r²SCAN+rVV10 gives a neutral lanthanum vacancy (next to 1 Ni and 6 Pt) in La4Pt3Ni (Pmm2) (32-atom cell) a DOS within ~0.4 eV of E_F of 0.674 states/eV per atom.
MS0 predicts that Au substituting for Pt (14-fold site) in Mg4Pt3 (R-3m) (1 in 12) has a DOS within ~0.4 eV of E_F of 0.321 states/eV per atom.
DFT-PBEsol gives Pd5AuIn2 (I4/mmm) (remark: doubtful) a DOS within ~0.4 eV of E_F of 0.512 states/eV per atom.
r²SCAN+rVV10 predicts that a neutral cobalt self-interstitial in MgCo (Fd-3m) (24-atom cell) has a DOS within ~0.4 eV of E_F of 0.783 states/eV per atom, a spin polarization near the Fermi level of -54.75 %, a M_tot per cell of 19.61 Bohr magnetons and a largest atomic spin magnetic moment of 1.949 Bohr magnetons.